Simulation summary

Q: What does RPBE give for interstitial N at the Σ3 (111)[1-10] symmetric tilt grain boundary in fluorite NiSi2 (areal solute density 1/0.88 nm⁻²) (remark: not checked against measurements)?
A: The segregation energy from an interstitial site in bulk NiSi2 (negative if bound) (most stable site) is -0.79 eV.